When the Bi2O7Ti2 (1 1 0) surface (C2/m) (d_slab = 11.2 Å) is calculated with vdW-DF3-opt2, the theoretical lowest direct bandgap is 2.560 eV. When bulk Bi2O7Ti2 (Fd-3m) is measured, the band gap is 3.0 eV.

When a neutral native Pd interstitial (Pd_i) in F4PbPd (I4/mcm) (24-atom supercell, referenced to the pure elements) is calculated with DFT-PBEsol, the ΔEf is 2.42 eV.

We ran DFT-PBEsol on substitutional Cu on the Zn site (Cu_Zn) in a sheet of S2SnZn (sublattice concentration 1/8) and found that its M_tot per cell is 1 Bohr magnetons and its maximum spin magnetic moment on a single atom is 0.197 Bohr magnetons.

When Ga substituting for Si (next to 6 Co, 1 Mo and 6 Si) in MoCo3Si4 (R3) (1 in 16) is calculated with MACE-MPA-0 (machine-learned potential), the energy of substitution is 0.76 eV.

We ran DFT-r2SCAN on the HfMgSn2 (10-10) surface (R-3m) (d_slab = 5.7 Å) and found that its E_surf is 0.86 J/m2.

When C12Hf3Si6W2Zr (P31m) is calculated with WC, the theoretical VBM–CBM gap is 0.00 eV.

We ran DFT-HSE06 on a neutral F interstitial in K2Li3Br5 (C2/m) (30-atom cell) and found that its theoretical widest gap in the density of states around EF is 3.983 eV, its theoretical occupied-unoccupied gap is 1.619 eV, its M_tot per cell is 1 Bohr magnetons and its maximum spin magnetic moment on a single atom is 0.387 Bohr magnetons.

When a neutral Ti antisite on the W site (Ti_W) (site 1 of 2) in N2TiW (P3m1) (32-atom supercell, referenced to the pure elements) is calculated with r2SCAN+SOC, the ΔEf is -2.53 eV.

We ran HISS on the Ba2CuLiP2 (11-20) surface (P-6m2) (d_slab = 8.6 Å) (remark: doubtful: it includes the strain energy of another functional's geometry) and found that its E_surf is 0.72 J/m2.

We ran DFT-HSE06 on the (110) surface of NbRhCuIn (F-43m) (6.7 Å film) (remark: doubtful: it includes the strain energy of another functional's geometry) and found that its E_surf is 1.83 J/m2.

When the Cs2O6PdTe (11-20) surface (P-3m1) (d_slab = 6.4 Å) is calculated with HSE12s, the theoretical lowest direct bandgap is 4.282 eV.

We ran HSE12s on C2Cr3Mo3N10W6 (Cm) and found that its theoretical VBM–CBM gap is 0.00 eV.

When a neutral H interstitial (H_i) in As2Ga3InP2 (P-4m2) (32-atom supercell, referenced to the pure elements) is calculated with DFT-PBEsol, the ΔEf is 1.52 eV.

We ran rVV10+SOC on an isolated sheet of Se4VZr (P2/m) (2 layers thick) and found that its net magnetization is 0.18 μB per atom.

When O12ReU3 (Im-3m) is calculated with DFT-PBEsol, the isotropic shear modulus μ (Hill approximation) is 59.53 GPa, the isotropic Young's modulus in the Voigt–Reuss–Hill (VRH) scheme is 159.2 GPa, the highest Γ-point phonon frequency of the simulation cell is 725.8 cm^-1, the maximum spin magnetic moment on a single atom is 0.154 Bohr magnetons, the isotropic Poisson ratio (VRH) is 0.337 and the vL (polycrystal) is 5.957 km s⁻¹.

When substitutional B on the C site (B_C) (site 2 of 2) in C2KPdRb (P3m1) (sublattice concentration 1/12) is calculated with DFT-r2SCAN, the a-axis length is 5.286 Å, the length of lattice vector c is 5.292 Å, the mean dopant–nearest-neighbour distance is 1.405 Å and the relative change in mean atomic volume is 1.528 %.

When a neutral As vacancy (site 3 of 3) in Al7P3As3Sb (Imm2) (28-atom cell) is calculated with DFT-PBEsol, the theoretical occupied-unoccupied gap is 0.000 eV.

We ran DFT-PBEsol on FeMn4Ni5 (P2/m) and found that its volumetric mass density is 8.997 g cm⁻³, its mean nearest-neighbour distance is 2.415 Å, its a-axis length is 4.250 Å, its lattice parameter b is 2.453 Å, its length of lattice vector c is 10.18 Å and its angle between the a and c axes of the conventional cell is 98.08 degrees.

When a neutral H interstitial (H_i) in Sc8Ta (I4/mmm) (Ta-rich limit, 27-atom supercell) is calculated with r2SCAN+SOC (remark: doubtful: it includes the strain energy of another functional's geometry), the ΔEf is -0.82 eV.

When Al4Cu4S4Se3Te (P1) is calculated with PET-MAD-S 1.6+D3(BJ) (machine-learned potential), the formation enthalpy is -0.81 eV/atom.

When the Al2CuNi3 (1 1 0) surface (P4/mmm) (d_slab = 4.1 Å) is calculated with DFT (LDA) (remark: doubtful: it includes the strain energy of another functional's geometry), the E_surf is 1.97 J/m2.

When the AuLiS2 (1 0 0) surface (C2/m) (d_slab = 13.4 Å) is calculated with AM05, the E_surf is 0.23 J/m2.

When the (110) surface of Zr2InAl (P4/mmm) (4.3 Å film) is calculated with HISS, the work function Φ is 3.79 eV.

We ran DFT-HSE06 on the CaSn2SrZn2 (11-20) surface (P3m1) (d_slab = 4.7 Å) and found that its theoretical VBM–CBM gap is 0.48 eV.